Formula & Space group & Theory & Calculated band gap [eV] \\
\hline
ZrIn15As16 & I-42m & r2SCAN+rVV10 & 0.00 \\